Computed values

In2Al4P3As3 (P3m1, trigonal) / revPBE0 / computed band gap: 2.17 eV
Mg2HgZn2Te5 (I-4m2) / HSE06 / computed band gap: 1.78 eV
LaSn2BiO6 (R-3, rhombohedral) / r2SCAN / computed band gap: 1.48 eV
MnCoSn2 (P6/mmm), spins parallel / PBEsol / computed band gap: 0.00 eV
B7N3P3As (Imm2, orthorhombic), at a pressure of 12 GPa / PBE0 / computed band gap: 1.75 eV
ZrCu4Ga (F-43m, cubic) / r2SCAN-L / computed band gap: 0.00 eV
thallium monofluoride (TlF) (P6_3/mmc, hexagonal) / LDA / computed band gap: 2.73 eV
Fe2Ru9Cu (P4/mmm, tetragonal), cell parameters taken from Fe2Ni9Cu / PBEsol / computed band gap: 0.00 eV
BeSiSb2 (Pmm2) / r2SCANh / computed band gap: 0.49 eV
KGaBiH (P3m1) / vdW-DF3-opt1 / computed band gap: 0.00 eV
InAsF6 (R-3, rhombohedral) / DSH / computed band gap: 7.09 eV
C6H16Al2Cl4N2 (P-1, triclinic) / r2SCAN+D3(BJ) / computed band gap: 6.12 eV